Relaxed structures from a DFT study of the reaction HCHO* → HCO* + H* on Ir(111) precovered with 3.1 acac per nm²

They can include metastable forms and reference structures, such as a clean host or a free molecule. Learned potentials proposed many of the starting structures, and made any amorphous part.

A slab (C25H35Ir150O10), relaxed in rev-vdW-DF2 with the first 100 atoms held:
220
Lattice="13.643 0 0 -6.8215 11.8152 0 0 0 30" pbc="T T F"
Ir 1.364 0.788 6
Ir 4.093 0.788 6
Ir 6.821 0.788 6
Ir 9.55 0.788 6
Ir 12.279 0.788 6
Ir 0 3.151 6
Ir 2.729 3.151 6
Ir 5.457 3.151 6
Ir 8.186 3.151 6
Ir 10.914 3.151 6
Ir -1.364 5.514 6
Ir 1.364 5.514 6
Ir 4.093 5.514 6
Ir 6.822 5.514 6
Ir 9.55 5.514 6
Ir -2.729 7.877 6
Ir 0 7.877 6
Ir 2.729 7.877 6
Ir 5.457 7.877 6
Ir 8.186 7.877 6
Ir -4.093 10.24 6
Ir -1.364 10.24 6
Ir 1.364 10.24 6
Ir 4.093 10.24 6
Ir 6.822 10.24 6
Ir 0 0 8.228
Ir 2.729 0 8.228
Ir 5.457 0 8.228
Ir 8.186 0 8.228
Ir 10.914 0 8.228
Ir -1.364 2.363 8.228
Ir 1.364 2.363 8.228
Ir 4.093 2.363 8.228
Ir 6.822 2.363 8.228
Ir 9.55 2.363 8.228
Ir -2.729 4.726 8.228
Ir 0 4.726 8.228
Ir 2.729 4.726 8.228
Ir 5.457 4.726 8.228
Ir 8.186 4.726 8.228
Ir -4.093 7.089 8.228
Ir -1.364 7.089 8.228
Ir 1.364 7.089 8.228
Ir 4.093 7.089 8.228
Ir 6.821 7.089 8.228
Ir -5.457 9.452 8.228
Ir -2.729 9.452 8.228
Ir 0 9.452 8.228
Ir 2.729 9.452 8.228
Ir 5.457 9.452 8.228
Ir 0 1.575 10.456
Ir 2.729 1.575 10.456
Ir 5.457 1.575 10.456
Ir 8.186 1.575 10.456
Ir 10.914 1.575 10.456
Ir -1.364 3.938 10.456
Ir 1.364 3.938 10.456
Ir 4.093 3.938 10.456
Ir 6.822 3.938 10.456
Ir 9.55 3.938 10.456
Ir -2.729 6.301 10.456
Ir 0 6.301 10.456
Ir 2.729 6.301 10.456
Ir 5.457 6.301 10.456
Ir 8.186 6.301 10.456
Ir -4.093 8.665 10.456
Ir -1.364 8.665 10.456
Ir 1.364 8.665 10.456
Ir 4.093 8.665 10.456
Ir 6.821 8.665 10.456
Ir -5.457 11.027 10.456
Ir -2.729 11.027 10.456
Ir 0 11.027 10.456
Ir 2.729 11.027 10.456
Ir 5.457 11.027 10.456
Ir 1.364 0.788 12.684
Ir 4.093 0.788 12.684
Ir 6.821 0.788 12.684
Ir 9.55 0.788 12.684
Ir 12.279 0.788 12.684
Ir 0 3.151 12.684
Ir 2.729 3.151 12.684
Ir 5.457 3.151 12.684
Ir 8.186 3.151 12.684
Ir 10.914 3.151 12.684
Ir -1.364 5.514 12.684
Ir 1.364 5.514 12.684
Ir 4.093 5.514 12.684
Ir 6.822 5.514 12.684
Ir 9.55 5.514 12.684
Ir -2.729 7.877 12.684
Ir 0 7.877 12.684
Ir 2.729 7.877 12.684
Ir 5.457 7.877 12.684
Ir 8.186 7.877 12.684
Ir -4.093 10.24 12.684
Ir -1.364 10.24 12.684
Ir 1.364 10.24 12.684
Ir 4.093 10.24 12.684
Ir 6.822 10.24 12.684
Ir 8.204 0.008 14.919
Ir 10.925 0 14.894
Ir 1.349 2.358 14.906
Ir 4.09 2.364 14.859
Ir 6.822 2.372 14.904
Ir 9.549 2.36 14.945
Ir 12.276 2.361 14.934
Ir -2.725 4.721 14.946
Ir -0.006 4.731 14.909
Ir 2.73 4.748 14.893
Ir 5.466 4.729 14.901
Ir 8.188 4.718 14.914
Ir -4.077 7.083 14.929
Ir -1.357 7.096 14.944
Ir 1.373 7.098 14.935
Ir 4.089 7.103 14.911
Ir 6.822 7.093 14.858
Ir 0 9.435 14.912
Ir -5.456 9.458 14.899
Ir -2.738 9.452 14.902
Ir 2.738 9.463 14.946
Ir 5.449 9.46 14.927
Ir -4.096 11.8 14.901
Ir -1.37 11.809 14.872
Ir 6.822 11.81 14.924
Ir 5.405 1.565 17.04
Ir -0.012 11.058 17.025
Ir 0.026 1.601 17.1
Ir 2.763 1.591 17.057
Ir 8.145 1.589 17.124
Ir -1.378 3.915 17.115
Ir 1.412 3.922 17.063
Ir 4.093 3.92 17.055
Ir 9.545 3.933 17.116
Ir -2.745 6.306 17.128
Ir -0.003 6.279 17.146
Ir 2.728 6.263 17.108
Ir 5.485 6.298 17.056
Ir 8.148 6.327 17.063
Ir 6.808 8.626 17.053
Ir -4.14 8.657 17.137
Ir -1.34 8.702 17.081
Ir 1.363 8.667 17.114
Ir -5.436 11.047 17.09
Ir 5.495 11.025 17.148
Ir 2.709 11.055 17.096
Ir 10.897 1.527 17.19
Ir 6.793 3.959 17.171
Ir 4.11 8.653 17.182
Ir -2.703 11.028 17.183
O -1.457 9.22 19.038
C 10.78 0.575 19.145
C -2.563 10.065 19.107
O 2.932 11.45 19.069
O 0.143 1.479 19.182
O -1.035 3.937 19.221
O 9.442 4.153 19.205
O 1.474 8.921 19.218
C -3.793 9.156 19.199
O -5.483 10.834 19.228
C 5.297 11.586 19.187
O 7.635 1.579 19.251
C 7.033 3.928 19.292
C -0.161 6.175 19.272
O 3.016 6.267 19.259
O -2.557 6.428 19.267
C 3.855 8.53 19.312
C -0.082 4.714 19.558
C -5.043 9.706 19.633
C 3.866 7.096 19.693
H -3.56 8.223 19.723
C 13.181 0.573 19.804
C 6.976 2.515 19.767
C 8.354 4.434 19.768
H 6.234 4.49 19.79
C -1.457 6.623 19.833
H 0.674 6.701 19.752
H 4.688 9.019 19.832
C 2.557 9.068 19.829
H 5.119 10.701 19.815
H -1.428 11.579 20.091
C -2.384 11.062 20.238
C 10.564 1.51 20.324
H 9.564 1.942 20.273
H 11.301 2.325 20.327
H -3.198 11.801 20.254
H 1.121 3.139 20.375
H 1.882 4.777 20.435
H 5.849 6.855 20.427
C 0.948 4.21 20.53
H 7.946 7.897 20.571
H 6.736 9.228 20.606
H 5.081 2.295 20.701
C 7.803 8.98 20.681
C 4.821 6.643 20.76
H 4.701 5.568 20.947
C 6.146 2.23 20.986
C 8.463 5.131 21.097
H 9.274 5.87 21.054
C -1.444 7.162 21.235
C 2.471 9.572 21.242
H -2.353 10.527 21.209
C -0.152 0.482 21.276
H 10.64 0.934 21.268
H -0.772 8.032 21.265
H 1.628 10.27 21.329
H 0.936 0.521 21.424
H 6.352 1.227 21.376
H 7.519 5.601 21.4
H 3.4 10.07 21.547
H 0.552 4.362 21.555
H -2.449 7.462 21.558
H 4.655 7.205 21.695
H 8.166 9.273 21.683
H 6.264 11.384 21.727
H -0.598 1.351 21.786
H 6.325 2.987 21.765
H 8.734 4.383 21.865
H -1.047 6.399 21.927
H 2.297 8.716 21.921
